Calculations on a neutral O interstitial in Ba2HgPSb (space group P-1) (30-atom cell, from the pure elements) with HSE (remark: doubtful: it includes the strain energy of another functional's geometry) yield a defect formation energy of -2.50 eV.
With GGA-PBEsol, we obtain for a neutral Cu monovacancy in cubic Ba$_{4}$Cu$_{3}$O$_{6}$Se (space group Im-3m) (vs. pure elements, 28 atoms/cell) a defect formation energy of 1.52 eV.
With r2SCAN-L, we obtain for a neutral Pd monovacancy in cubic Ti$_{6}$PdIn (space group Pm-3) (vs. pure elements, 32 atoms/cell) (remark: doubtful: it includes the strain energy of another functional's geometry) a defect formation energy of 4.05 eV.
Calculations on a neutral In-on-Rh antisite in RhAg2In (space group P4/mmm) (32-atom cell, from the pure elements) with PET-OMAD-S (machine-learned potential) yield a defect formation energy of 1.14 eV.
With r²SCAN, we obtain for a neutral C monovacancy in α-CTa$_{2}$ (space group P-3m1) (supercell of 27 atoms, under tantalum-rich conditions) a defect formation energy of 1.17 eV.
With PET-OMat-S (machine-learned potential), we obtain for a neutral Ca-on-La antisite defect (site 1 of 2) in tetragonal CaLa$_{5}$S$_{8}$ (space group I-4) (vs. pure elements, 28 atoms/cell) a defect formation energy of -0.14 eV.
Calculations on a neutral In monovacancy (site 3 of 5) in triclinic In$_{5}$SnSb$_{3}$Te (space group P1) (vs. pure elements, 30 atoms/cell) with GGA-PBEsol yield a defect formation energy of 1.94 eV.
Calculations on a neutral In-on-Bi antisite defect in tetragonal Au$_{4}$InBiSb$_{2}$ (space group I4/mmm) (vs. pure elements, 32 atoms/cell) with PET-MAD-S 1.6 (machine-learned potential) yield a defect formation energy of -0.58 eV.
With OFR2, we obtain for neutral interstitial H in orthorhombic Zr$_{3}$TiN$_{4}$ (space group Cmmm) (vs. pure elements, 32 atoms/cell) (remark: doubtful: it includes the strain energy of another functional's geometry) a defect formation energy of 1.30 eV.
With GGA-PBEsol, we obtain for a neutral Se self-interstitial in tetragonal Ca$_{8}$N$_{4}$Se (space group I-4m2) (vs. pure elements, 26 atoms/cell) a defect formation energy of -3.45 eV.
Calculations on a neutral La monovacancy in tetragonal MgLa$_{2}$Au$_{3}$Ga$_{4}$ (space group P-4m2) (vs. pure elements, 30 atoms/cell) with HSE (remark: doubtful: it includes the strain energy of another functional's geometry) yield a defect formation energy of 4.39 eV.
Calculations on a neutral Sn monovacancy (site 2 of 2) in a sheet of NbSn$_{3}$S$_{8}$ (vs. pure elements, 36 atoms/cell) with vdW-DF-cx (remark: doubtful: it includes the strain energy of another functional's geometry) yield a defect formation energy of 4.29 eV.
With SOGGA, we obtain for neutral interstitial O in rhombohedral Hf$_{3}$TiSe$_{8}$ (space group R-3m) (vs. pure elements, 24 atoms/cell) (remark: doubtful: it includes the strain energy of another functional's geometry) a defect formation energy of -2.10 eV.
Calculations on a neutral In vacancy (site 2 of 6) in In6GaAlN8 (space group Cm) (32-atom cell, from the pure elements) with r²SCAN yield a defect formation energy of 6.07 eV.
Calculations on neutral interstitial H in orthorhombic Ag$_{2}$SnGeTe$_{4}$ (space group Fmm2) (vs. pure elements, 32 atoms/cell) with DFT-LDA (remark: doubtful: it includes the strain energy of another functional's geometry) yield a defect formation energy of 0.58 eV.
Calculations on a neutral Cu vacancy in AgCuAl6 (space group Fm-3m) (32-atom cell, from the pure elements) with MACE-MPA-0 (machine-learned potential) yield a defect formation energy of 0.76 eV.
Calculations on a neutral As monovacancy in trigonal Ti$_{6}$AuAs$_{2}$ (space group P31m) (vs. pure elements, 27 atoms/cell) with GGA-PBEsol yield a defect formation energy of 4.51 eV.
Calculations on a neutral Ge-on-Sn antisite defect (next to 2 Ge and 2 Si) in monoclinic SnGe$_{4}$Si (space group Cm) (vs. pure elements, 36 atoms/cell) with PET-OMAD-S (machine-learned potential) yield a defect formation energy of -0.13 eV.
With vdW-DF-C09, we obtain for a neutral Mo vacancy (site 1 of 3) in TaMo2N3 (space group P-31m) (36-atom cell, from the pure elements) (remark: doubtful: it includes the strain energy of another functional's geometry) a defect formation energy of 1.32 eV.
Calculations on a neutral Rh-on-Mn antisite defect in hexagonal MnRhAs (space group P6$_{3}$mc) (vs. pure elements, 36 atoms/cell) with GGA-PBEsol yield a defect formation energy of -0.38 eV.
Calculations on a neutral Te-on-Bi antisite defect (6-fold site) in triclinic Bi$_{2}$Te$_{2}$S (space group P-1) (vs. pure elements, 30 atoms/cell) with GGA-PBEsol (remark: doubtful) yield a defect formation energy of 0.61 eV.
With HSE, we obtain for a neutral Mo-on-Ni antisite defect in cubic MoPtNi$_{4}$ (space group F-43m) (vs. pure elements, 24 atoms/cell) (remark: doubtful: it includes the strain energy of another functional's geometry) a defect formation energy of 0.17 eV.
Calculations on a neutral Al monovacancy in tetragonal Hf$_{2}$Ni$_{9}$Al (space group P4/mmm) (vs. pure elements, 48 atoms/cell) with r2SCAN+rVV10 yield a defect formation energy of 3.83 eV.
With r2SCAN+SOC, we obtain for a neutral S-on-As antisite (site 1 of 2) in Y8SiAs4S3 (space group R-3m) (32-atom cell, from the pure elements) (remark: doubtful: it includes the strain energy of another functional's geometry) a defect formation energy of -0.92 eV.
Calculations on a neutral Sb monovacancy in monoclinic Sr$_{2}$LaSbO$_{6}$ (space group P2$_{1}$/c) (vs. pure elements, 40 atoms/cell) with r2SCAN+rVV10 yield a defect formation energy of 13.60 eV.
With r2SCAN+rVV10, we obtain for neutral interstitial B in hexagonal Mn$_{3}$Fe$_{3}$Ge$_{2}$ (space group P-6m2) (vs. pure elements, 24 atoms/cell) (remark: doubtful: it includes the strain energy of another functional's geometry) a defect formation energy of 0.12 eV.
Calculations on a neutral C monovacancy (site 6 of 6) in trigonal W$_{3}$MoSi$_{2}$C$_{6}$ (space group P3m1) (vs. pure elements, 48 atoms/cell) with GGA-PBEsol yield a defect formation energy of 0.27 eV.
Calculations on a neutral Rh-on-Mg antisite defect in tetragonal MgRh$_{2}$PtB (space group P4/mmm) (vs. pure elements, 30 atoms/cell) with HSE (remark: doubtful: it includes the strain energy of another functional's geometry) yield a defect formation energy of 3.63 eV.
With BLYP, we obtain for a neutral Ag monovacancy (12-fold site) in monoclinic ScAg$_{8}$Zn$_{4}$ (space group C2/m) (vs. pure elements, 26 atoms/cell) (remark: doubtful: it includes the strain energy of another functional's geometry) a defect formation energy of -0.38 eV.
Calculations on a neutral Cs monovacancy (10-fold site) in tetragonal Cs$_{3}$CdCl$_{5}$ (space group I4/mcm) (vs. pure elements, 36 atoms/cell) with r²SCAN yield a defect formation energy of 5.70 eV.
Calculations on a neutral Ir-on-B antisite defect in orthorhombic Ir$_{3}$B$_{2}$ (space group Fdd2) (supercell of 30 atoms, under iridium-rich conditions) with MS0 (remark: doubtful: it includes the strain energy of another functional's geometry) yield a defect formation energy of 3.96 eV.
Calculations on a neutral Al vacancy in Mo2Al (space group P-3m1) (27-atom cell, Al-rich) with OFR2 (remark: doubtful: it includes the strain energy of another functional's geometry) yield a defect formation energy of 2.78 eV.